formula  symmetry  system  experiment  functional  remark  result
HfSn2S5Se  #156  -  -  PBE+D3(BJ)  -  directionally averaged hole effective mass (harmonic mean) 0.527 m_0
barium calcium zirconium oxide BaCaZr2O6  #25  -  -  DFT-r2SCAN  -  me* 0.68 m_0
calcite CaCO3  #167  +2.25% shear strain between [1-100] and [0001]  -  WC  -  calculated minimum direct band gap 4.937 eV
Mg3SnSi2N6  #157  +2% biaxial strain in the (11-20) plane, other dimensions held  -  rSCAN  -  calculated minimum direct band gap 0.560 eV
ordered PbS0.5Se0.5  #123  -  -  DFT-PBEsol  -  lowest zone-center optical phonon frequency (negative if imaginary) 21.74 1/cm
GaP  -  sheet, on the lattice of InP  -  DFT-PBEsol  -  average nearest-neighbor distance ⟨dNN⟩ 2.463 Å; z_max − z_min of the atomic positions 2.354 Å; mean bond length between the Ga site and its 4 nearest neighbours 2.463 Å
ordered Sn0.125Si0.375Ge0.5  #25  +2% biaxial strain in the (001) plane, other dimensions held  -  DFT-PBE  without LO-TO splitting  highest phonon wavenumber at q = 0 (without LO–TO splitting) 372 1/cm
ordered Cd0.375Hg0.625S  #156  -  -  Stillinger-Weber (force field)  without LO-TO splitting  highest phonon wavenumber at q = 0 (without LO–TO splitting) 375 1/cm
YCI  -  ultrathin sheet  -  revPBE  -  density of states within about 0.2 eV of the Fermi energy 0.297 states/eV per atom
Pd  #227  -  Pd (phase not stated): band gap = 0 eV (a metal, no gap)  DFT-r2SCAN  -  calculated bandgap 0.0 eV
bismuth ruthenium titanium oxide BiRuTi2O6  #146  -  -  DFT-r2SCAN  doubtful: it includes the strain energy of another functional's geometry  formation enthalpy -2.1 eV atom⁻¹
intermetallic AuAg2Sn  #25  -0.8% biaxial strain in the (010) plane  -  SCAN  -  density of states within about 0.2 eV of the Fermi energy 0.272 states/eV per atom